Computed values

Within DFT-r2SCAN, ordered LaCoGe0.5Si0.5 (P4mm) is found to have a net magnetic moment μ of 0.17 μB/atom.
A two-dimensional crystal of NpSe3 (P21/m) (1 layer) was studied in rVV10, where its net magnetic moment μ equals 0.75 μB/atom.
RuMnTa2 (P4/mmm) was studied in LDA (VWN), where its net magnetic moment μ equals 0.00 μB/atom.
L12 Co3Ti (Pm-3m) was studied in DFT-PBEsol, where its net magnetic moment μ equals 0.66 μB/atom.
Ho2CP2O2 (C2/m) was studied in DFT-r2SCAN, where its net magnetic moment μ equals 1.14 μB/atom.
A (010) film of Ti4In (about 8 Å thick ({001} on the underlying tetragonal axes), with Sn for the outermost In) was studied in DFT-PBEsol, where its net magnetic moment μ equals 0.19 μB/atom.
Within vdW-DF-cx, the (11-20) surface of MnFe2Ni (P3m1) (7.3 Å film) is found to have a net magnetic moment μ of 2.42 μB/atom.
Within WC, Ni2Pt3Co (Cmmm) is found to have a net magnetic moment μ of 0.71 μB/atom.